borosilicate glass with an atomic ratio B:Si = 4:15 (modeled as Si₃₀B₈O₇₂), reaction B-O + HCl → B-Cl + H-O of one molecule with one B-O bond, one representative 1.37 Å B–O bond in a 131° B–O–Si linkage, with 3 O ligands on the attacked B and 1 B and 1 Si on the leaving O | r2SCAN+rVV10 (remark: the glass is a bond-switching model; the highest of 2 saddles) | ΔZPE‡ relative to the separated gas molecule and glass host: 0.05 eV
monoclinic HfO₂(1̄11) bearing 2.3 terminal OH and 2.3 bridging OH per nm² (hydroxylated), reaction O-H* + NbF5 → O-NbF4* + HF (first ligand exchange), cell area 1.31 nm² | r2SCAN+rVV10 | ZPE contribution to the barrier height measured from the separated reactants: -0.01 eV | change in zero-point energy from isolated reactants to isolated products: -0.04 eV
amorphous phase of ZnSnO₃, reaction Sn-O + H2 → Sn-H + H-O of one molecule with one Sn-O bond, one Sn–O bond (1.96 Å, chosen for a low saddle-point energy), Sn under attack 5-fold coordinated by O, leaving O shared by 2 Zn and 1 Sn at 104° and 124° to the bond | r2SCAN+rVV10 (remark: a learned potential made the glass; reducing the cations instead may be far more favourable; the attacked bond doesn't fully break; the energy may include a settling of the glass; a higher saddle may lie on the way) | ΔZPE‡ relative to the separated gas molecule and glass host: 0.07 eV
amorphous phase of GeS₂, reaction S-S + H2O → S-OH + H-S of one molecule with one S-S bond, chosen typical bond 2.06 Å, attacked S 1×S + 1×Ge, leaving S 1×S + 1×Ge at 102° to the bond | r2SCAN+rVV10 (remark: a learned potential made the glass; the highest of 2 saddles) | ΔZPE‡ relative to the separated gas molecule and glass host: -0.02 eV
silicon-rich amorphous SiN:H containing 13 at.% hydrogen (modeled as Si₅₂N₅₆H₁₆), reaction Si-H + NH3 → Si-NH2 + H2 of one molecule with one Si-H bond, at one 1.49 Å Si–H bond selected for a low transition-state energy, attacked Si coordinated by 2 H and 2 N, leaving H by 1 Si | r2SCAN+rVV10 (remark: the glass is a bond-switching model; other bonds change too) | ΔZPE‡ relative to the separated gas molecule and glass host: 0.00 eV
amorphous Si₃N₄ substrate covered with NH₂ at 4.3 per nm² and NH at 4.3 per nm², etch step (*N)3SiF + HF(g) + HF(g) → (*N)2SiF2 + *NH + HF(g) (HF breaking the Si-N back bond, with a second HF as the proton's relay), cleavage of the 1.78 Å bond of the Si initially coordinated by F at 1.60 Å and N at 1.73, 1.76 and 1.78 Å, cell area 1.16 nm² | r2SCAN+rVV10 (remark: one patch of a glass that a learned potential made; one site of one small amorphous model; the surface is metastable, as it has a lower form) | zero-point vibrational energy (ZPVE) contribution to the transition state energy relative to isolated reactants: 0.13 eV
amorphous phase of InGaZnO₄, reaction In-O + H2 → In-H + H-O of one molecule with one In-O bond, one representative 2.18 Å In–O bond, attacked In bonded to 5 O, leaving O bonded to 1 Ga, 1 Zn and 1 In at 114° and 126° to the bond | r2SCAN+rVV10 (remark: a learned potential made the glass; reducing the cations instead may be far more favourable) | ΔZPE‡ relative to the separated gas molecule and glass host: 0.11 eV